{"compound": "aqueous conversion of [PbF(H2O)3]⁺ (seesaw, singlet) to [PbF(H2O)5]⁺ (pentagonal pyramidal, singlet)", "system": "atom balance closed with H2O(liq)", "method": "ωB97M-V/SMD//B3LYP-D4 with 12 explicit outer waters and a learned potential's vibrations", "remark": "not checked against measurements; unsure by about 10 kJ/mol", "Gibbs energy change under standard-state conditions at 25 °C [kJ mol⁻¹]": 24.0}
{"compound": "monoclinic Hf0.5Zr0.5O2, space group P21/c, doped with lanthanum (6.25% of cation sites) and containing 1.56% compensating oxygen vacancies", "system": "in-plane cell vectors of the polar phase's (111) plane scaled by -3% biaxial strain, own orientation of lowest energy, one special quasi-random Hf15Zr15La2O63 cell", "method": "r2SCAN+rVV10", "mass density ρ [g/cm^3]": 8.080, "effective polar phonon frequency ω_eff [cm⁻¹]": 329}
{"compound": "amorphous Ti35Al15N50 with an Ti vacancy", "system": "avg. over sites", "method": "r2SCAN meta-GGA", "remark": "not checked against measurements; a learned potential made the glass; sites were chosen for an easy hop of the host's atom", "E_vac^f (reference: elemental bulk Ti) [eV]": 3.04}
{"compound": "surface-hydroxylated anatase TiO2(001) (4.7 OH_t/nm²)", "system": "O atom (in C4H13N2OTi; bonded to H and Ti; accepting an H bond from O) of the adsorbed product of the step O-Ti(NMe2)3* + H2O → O-Ti(NMe2)2(OH)* + HNMe2 (earlier: Ti(NMe2)4 binds at O-H and loses NMe2 as HNMe2), surface coverage 0.78 nm⁻²", "method": "PBEsol ΔSCF on r2SCAN+rVV10 geometries", "remark": "its lab check passed, but had no case like this; the real surface's full reconstruction is left out; the product may have lower forms", "O 1s XPS binding energy referred to the vacuum level of the surface before adsorption and calibrated to a single measured peak [eV]": 536.92, "XPS chemical shift of O 1s from the substrate component [eV]": 1.24}
{"compound": "a-InGaZnO (In:Ga:Zn = 1:1:4)", "system": "In atom (bonded to 5 O at 2.08 to 2.37 Å), pristine, quenched model 4", "method": "LAK on r2SCAN geometries", "remark": "such values missed their lab check, which had only other elements; a learned potential made the glass", "C_Q(¹¹⁵In) [MHz]": -233}
{"compound": "CH3I/RhSi(011) (MnP-type, Si-terminated, axes b < a < c)", "method": "optB88-vdW//rev-vdW-DF2", "remark": "the same calculation in rev-vdW-DF2 missed its lab check", "adsorption energy, with more negative values meaning stronger binding [eV]": -0.71, "formation energy (gas-phase references: CH4, HI, H2) [eV]": -0.08}
{"compound": "OH-terminated hexagonal La2O3(0001) at a coverage of 10.0 OH nm⁻²", "system": "full inhibitor layer of (dimethylamino)trimethylsilane (bound by SiMe3(NMe2) + H* → SiC3H9* + C2H7N), 2.5 molecules per nm² in a 1.20 nm² surface cell", "method": "r2SCAN+rVV10", "remark": "the slab has a lower form; this layer may not form", "average length of the Si–O bonds anchoring the molecules to the surface [Å]": 1.62, "Bader charge of the largest adsorbed moiety of a molecule, averaged over the molecules [e]": 0.79, "difference in cell dipole moment, inhibited minus uninhibited surface (positive if its positive end points outward) [e Å]": -0.22}
{"compound": "Si dangling-bond defect of the Si_2O≡Si type near the interface of HfO2 on Si(001)", "system": "0.6 Å into the Si from interface 2, the lower (001) face of Si against HfO2, total charge 0, reaction: Si• + H2 → Si-H + H", "method": "HISS", "remark": "one path at one site in one model; the released atom ends up bonded, not free; the same calculation in HSE06 missed its lab check", "forward reaction barrier [eV]": 0.74, "activation energy for the reverse reaction, Ea,r [eV]": 0.69, "reaction energy [eV]": 0.05}